Calculated properties

compound & system & functional & remark & result \\
\hline
amorphous Al₂O₃ surface bearing 7.2 OH groups per nm² & HfCl4 adsorbed on a full inhibitor layer of ethanol (bound by EtOH + OH* → C2H5O* + H2O; 5.4 per nm²), less one molecule per cell,, 1.11 nm² periodic slab, gas held at 10 Pa & transition-state theory on ωB97M-V//r²SCAN+rVV10 & not checked against measurements; one patch of a glass that a learned potential made; the slab has a lower form; with estimated vibrations & log10 θ_mol,eq (fractional, non-reactive) at 250 °C 0.0 \\
amorphous SiO₂ surface bearing 4.1 OH groups per nm² & MoO2Cl2 adsorbed on a full inhibitor layer of (diethylamino)trimethylsilane (bound by SiMe3(NEt2) + H* → SiC3H9* + C4H11N; 2.8 per nm²), 1.45 nm² periodic slab, gas held at 10 Pa & transition-state theory on HSE06-D3(BJ)//r²SCAN+rVV10 & not checked against measurements; one patch of a glass that a learned potential made; the slab has a lower form; with estimated vibrations & log10 θ_mol,eq (fractional, non-reactive) at 400 °C -8.8 \\